Crystal, Space group, Case, Functional, Remark, Result
CaLa2Ag6, P6/mmm, "neutral Ag monovacancy (VAg), 27-site supercell", hybrid DFT (HSE06), -, density of states within about 0.4 eV of the Fermi energy 0.581 states/eV per atom
Ti6NbBi, Amm2, -, DFT (r2SCAN), -, "density of states within about 0.4 eV of the Fermi energy 1.128 states/eV per atom; Voigt–Reuss–Hill shear modulus 38.57 GPa; E_Hill 104.0 GPa; ν (Hill average) 0.349; speed of sound (longitudinal, polycrystalline) 4.955 km s⁻¹; vt (polycrystal) 2.388 km s⁻¹"
Ni5SiAs, P4/mmm, -, vdW-DF3-opt2, -, density of states within about 0.4 eV of the Fermi energy 0.534 states/eV per atom
ZrTaC2, C2/m, "neutral Zr monovacancy (VZr), 32-site supercell", DFT (r2SCAN), -, density of states within about 0.4 eV of the Fermi energy 0.206 states/eV per atom
TiMo3Te8, P-6m2, -, HSE12s, -, density of states within about 0.4 eV of the Fermi energy 0.121 states/eV per atom
Hf3Rh2PdGaAl2, Cm, -, optB88-vdW, -, density of states within about 0.4 eV of the Fermi energy 0.474 states/eV per atom
AlB2-type NbB2, -, "S substituting for B (SB), sublattice concentration 1/16", DFT (r2SCAN), -, density of states within about 0.4 eV of the Fermi energy 0.396 states/eV per atom
CuMoO4-III, P-1, "Ru substituting for Cu, 1 in 4", DFT (r2SCAN), not the ground state, density of states within about 0.4 eV of the Fermi energy 0.312 states/eV per atom; degree of spin polarisation around EF -93.34 %; total magnetization of the cell 3 Bohr magnetons; largest atomic spin magnetic moment 1.121 Bohr magnetons